Computed values

Pd3Cu3Ga2 (space group Pmmm, #47), neutral Pd(Ga), 32-atom simulation cell by DFT (r2SCAN) => average outward displacement of the defect's nearest neighbors 0.023 Å, maximum host-atom displacement 0.126 Å
ZrIrAs (space group P31m), neutral As vacancy (next to 3 Ir and 6 Zr), 27-atom cell by DFT (r2SCAN) => average outward displacement of the defect's nearest neighbors -0.121 Å, maximum host-atom displacement 0.240 Å
Ga2SSe2 (space group Imm2, #44), neutral V(Ga), 45-atom simulation cell by hybrid DFT (HSE06) => average outward displacement of the defect's nearest neighbors -0.298 Å, maximum host-atom displacement 1.566 Å
Mg4AlSn (space group P4/mmm, #123), neutral V(Sn), 24-atom simulation cell by DFT (r2SCAN) => average outward displacement of the defect's nearest neighbors 0.041 Å, maximum host-atom displacement 0.046 Å